Computed values

Within PBEsol on HSE06 geometries, Pt on the Sn site in cassiterite (tin dioxide) (charge +1, spin 1/2, about D2h symmetry, nucleus: Sn with 6 O at 2.06 to 2.11 Å, 3.73 Å from the atom with the most spin, mean of 4 alike) (remark: the isotropic part lacks core polarization) is found to have an isotropic ¹¹⁹Sn hyperfine coupling a of 15.1 MHz and an axial ¹¹⁹Sn hyperfine coupling b (A∥ = a + 2b) of -0.20 MHz.